hexagonal wurtzite Ga₀.₆₇Sc₀.₃₃N(0001) slab between the Si-terminated (111) surfaces of two CoSi₂ electrodes shorted together, 8 cation planes thick, ordered alloy with zigzag chains of the rarer cation, fluorite-type CoSi2 strained to fit the film, abrupt single-domain model, planes counted from the interface that the polarization points away from by r²SCAN+rVV10 (remark: not checked against measurements) -> out-of-plane polar offset Δz(cation–anion) at cation plane 7 0.59 angstrom, out-of-plane polar offset Δz(cation–anion) at cation plane 8 0.65 angstrom
hexagonal wurtzite Al₀.₈₆Sc₀.₁₄N(0001) slab between the N-terminated (111) surfaces of two TaN electrodes shorted together, 8-cation-layer monodomain film, minority cations ordered in zigzag chains, sharp interfaces, NaCl-type TaN electrodes strained to the film lattice, layer index increasing in the direction of the polarization by r²SCAN+rVV10 (remark: not checked against measurements; an electrode reconstructed) -> out-of-plane polar offset Δz(cation–anion) at cation plane 7 0.56 angstrom, out-of-plane polar offset Δz(cation–anion) at cation plane 8 0.59 angstrom
a shorted capacitor of wurtzite Al0.67Sc0.33N (0001) between Al(111) electrodes, 8 cation planes thick, ordered alloy with zigzag chains of the rarer cation, fcc Al strained to fit the film, abrupt single-domain model, polarized from bottom to top, with one N vacancy in the layer of cation plane 6 from the bottom, one per 55 Å², neutral cell, planes counted from the interface that the polarization points away from by r²SCAN+rVV10 (remark: not checked against measurements; an electrode reconstructed) -> out-of-plane polar offset Δz(cation–anion) at cation plane 7 0.56 angstrom, out-of-plane polar offset Δz(cation–anion) at cation plane 8 0.61 angstrom
short-circuited metal-insulator-metal stack (metal: Cr(111), insulator: wurtzite AlN(0001)), 8 cation planes thick, bcc Cr strained to fit the film, abrupt single-domain model, planes counted from the interface that the polarization points away from by r²SCAN+rVV10 (remark: not checked against measurements; an electrode reconstructed) -> out-of-plane polar offset Δz(cation–anion) at cation plane 7 0.59 angstrom, out-of-plane polar offset Δz(cation–anion) at cation plane 8 0.64 angstrom